Computed values

At the ωB97X-D3(BJ) level, the product complex of the gas-phase protolysis Cu(iPr-amd) + HCl → CuCl + HiPr-amd (singlet; HiPr-amd: N,N'-diisopropylacetamidine, iPr-amd: N,N'-diisopropylacetamidinate) shows a Cu-N distance (bond that the reaction breaks) of 1.93 Å, a Cu-N Mayer bond order (bond that the reaction breaks) of 0.57, a H-Cl distance (bond that the reaction breaks) of 5.91 Å, a H-Cl Mayer bond order (bond that the reaction breaks) of 0.00, a Cu-Cl distance (bond that the reaction forms) of 2.11 Å and a Cu-Cl Mayer bond order (bond that the reaction forms) of 0.94.
According to ωB97X-D3(BJ), the gas-phase ligand exchange Cu(iPr-amd) + AlCl3 → CuCl + Al(iPr-amd)Cl2 (iPr-amd: N,N'-diisopropylacetamidinate) has a Cu-N distance (reacting bond in the first reactant) of 2.02 Å, a Cu-N Mayer bond order (reacting bond in the first reactant) of 0.97, a Hirshfeld charge on the Cu in the first reactant of 0.36 e, a Al-Cl distance (reacting bond in the second reactant) of 2.07 Å, a Al-Cl Mayer bond order (reacting bond in the second reactant) of 1.27 and a Hirshfeld charge on the Al in the second reactant of 0.54 e.
According to ωB97X-D3(BJ), the gas-phase ligand exchange Cu(iPr-amd) + BH3 → CuH + BH2N(C(CH3)(NCH(CH3)2))(CH(CH3)2) (iPr-amd: N,N'-diisopropylacetamidinate) has a Cu-N distance (reacting bond in the first reactant) of 2.02 Å, a Cu-N Mayer bond order (reacting bond in the first reactant) of 0.97, a Hirshfeld charge on the Cu in the first reactant of 0.36 e, a B-H distance (reacting bond in the second reactant) of 1.20 Å, a B-H Mayer bond order (reacting bond in the second reactant) of 0.98 and a Hirshfeld charge on the B in the second reactant of 0.18 e.
At the ωB97X-D3(BJ) level, the gas-phase ligand exchange Cu(iPr-amd) + Al(CH3)3 → Cu(CH3) + Al(iPr-amd)(CH3)2 (iPr-amd: N,N'-diisopropylacetamidinate) shows a Cu-N distance (reacting bond in the first reactant) of 2.02 Å, a Cu-N Mayer bond order (reacting bond in the first reactant) of 0.97, a Hirshfeld charge on the Cu in the first reactant of 0.36 e, a Al-C distance (reacting bond in the second reactant) of 1.96 Å, a Al-C Mayer bond order (reacting bond in the second reactant) of 1.05 and a Hirshfeld charge on the Al in the second reactant of 0.59 e.
According to ωB97X-D3(BJ), an intermediate of the gas-phase ligand exchange Cu(iPr-amd) + AlH3 → CuH + AlH2(iPr-amd) (singlet, with both the old and the new bonds; iPr-amd: N,N'-diisopropylacetamidinate) has a Cu-N distance (bond that the reaction breaks) of 1.90 Å, a Cu-N Mayer bond order (bond that the reaction breaks) of 0.57, a Al-H distance (bond that the reaction breaks) of 1.86 Å, a Al-H Mayer bond order (bond that the reaction breaks) of 0.34, a Cu-H distance (bond that the reaction forms) of 1.55 Å and a Cu-H Mayer bond order (bond that the reaction forms) of 0.59.